Q: What does r2SCAN give for the (201) surface of ordered YSe$_{0.75}$S$_{0.25}$ (space group Cmmm, #65)?
A: The surface energy is 0.59 J m⁻².

Q: What does r2SCAN+rVV10 give for the (211) surface of KAlTe$_2$ (space group I4/mcm, #140)?
A: The surface energy is 0.38 J m⁻².

Task: estimate the r2SCAN result for the (120) surface of Mo$_2$O$_5$ (space group I$\bar{4}$, #82).
Answer: surface energy 0.80 J m⁻²

Task: estimate the r2SCAN result for the (210) surface of VNiB (space group Pnma) (no spin).
Answer: surface energy 3.03 J m⁻²

Task: estimate the r2SCAN result for the (100) surface of CuGa$_3$As$_2$Te$_2$ (space group P$\bar{4}$m2, #115) (remark: may be polar).
Answer: surface energy 0.57 J m⁻²

Q: What does r2SCAN give for the (30-31) surface of NaPd6Si4 (space group P-6m2)?
A: The surface energy is 1.17 J m⁻².

Q: What does r2SCAN+rVV10 give for the (010) surface of BaSrGdNbO$_6$ (space group P2$_1$, #4)?
A: The surface energy is 1.33 J m⁻².

Q: What does r2SCAN give for the (10$\bar{1}$0) surface of IrSb (space group P6$_3$/mmc, #194)?
A: The surface energy is 0.97 J m⁻².

Q: What does r2SCAN give for the (01$\bar{1}$3) surface of anti-CdI2-type Ta$_2$C?
A: The surface energy is 3.27 J m⁻².

Task: estimate the r2SCAN result for the (100) surface of CaBeSi$_2$N$_4$ (space group I$\bar{4}$, #82).
Answer: surface energy 1.22 J m⁻²

Q: What does r2SCAN give for the (21$\bar{3}$0) surface of Hf$_2$Ni$_3$Si (space group P6$_3$/mmc, #194) (no spin)?
A: The surface energy is 2.36 J m⁻².

Q: What does r2SCAN+rVV10 give for the (111) surface of La$_2$MgAl$_7$ (space group P$\bar{4}$m2, #115)?
A: The surface energy is 1.08 J m⁻².

Task: estimate the r2SCAN result for the (001) surface of Mg5SeS4 (space group I4/mmm).
Answer: surface energy 0.39 J m⁻²

Q: What does r2SCAN give for the (0001) surface of Sc$_2$MgN (space group R$\bar{3}$m, #166)?
A: The surface energy is 1.11 J m⁻².

Task: estimate the r2SCAN result for the (20-25) surface of La2Ni3Ir (space group R-3m) (no spin) (remark: perhaps lowered by a distortion).
Answer: surface energy 1.24 J m⁻²

Q: What does r2SCAN give for the (33$\bar{1}$) surface of Ti$_3$CO (space group C2/c, #15)?
A: The surface energy is 1.74 J m⁻².

Task: estimate the r2SCAN result for the (21-31) surface of Ni6ZnGa8 (space group R-3) (no spin).
Answer: surface energy 1.58 J m⁻²

Q: What does r2SCAN+rVV10 give for the (100) surface of GeSeS (space group P2$_1$/c, #14)?
A: The surface energy is 0.13 J m⁻².

Task: estimate the r2SCAN result for the (131) surface of Bi$_2$MoO$_6$ (space group Aea2, #41).
Answer: surface energy 0.56 J m⁻²

Task: estimate the PBEsol result for the (100) surface of Cu$_8$Ge (space group I4/mmm, #139).
Answer: surface energy 1.69 J m⁻²

Task: estimate the r2SCAN+rVV10 result for the (001) surface of OsAl3 (space group P42/mnm) (remark: may be polar).
Answer: surface energy 2.27 J m⁻²

Q: What does r2SCAN give for the (103) surface of Ga$_4$SnSb$_2$Te (space group I$\bar{4}$2m, #121)?
A: The surface energy is 0.59 J m⁻².

Q: What does r2SCAN+rVV10 give for the (110) surface of La$_2$Cu$_2$Al (space group P4/mbm, #127)?
A: The surface energy is 1.22 J m⁻².

Q: What does r2SCAN give for the (0001) surface of La$_4$ZrN$_4$ (space group R$\bar{3}$m, #166)?
A: The surface energy is 0.60 J m⁻².

Q: What does r2SCAN+rVV10 give for the (331) surface of PaScTc$_2$ (space group Fm$\bar{3}$m, #225)?
A: The surface energy is 2.07 J m⁻².

Q: What does r2SCAN give for the (321) surface of Zr$_4$Sb$_3$ (space group I$\bar{4}$3d, #220)?
A: The surface energy is 1.32 J m⁻².

Task: estimate the r2SCAN result for the (20$\bar{1}$) surface of Gd$_3$(BO$_3$)$_2$F$_3$ (space group C2/c, #15).
Answer: surface energy 0.92 J m⁻²

Task: estimate the r2SCAN+rVV10 result for the (001) surface of MoSi2-type Zr2Pd (space group I4/mmm).
Answer: surface energy 1.95 J m⁻²

Q: What does r2SCAN give for the (001) surface of Ca5Al6O14 (space group Cmc21) (remark: may be polar)?
A: The surface energy is 1.46 J m⁻².

Q: What does r2SCAN give for the (31-1) surface of V5C2 (space group C2/c)?
A: The surface energy is 3.10 J m⁻².

Task: estimate the r2SCAN+rVV10 result for the (105) surface of Hf2TiN (space group Immm).
Answer: surface energy 2.40 J m⁻²

Q: What does r2SCAN give for the (21$\bar{3}$1) surface of Ru$_7$B$_3$ (space group P6$_3$mc, #186)?
A: The surface energy is 2.80 J m⁻².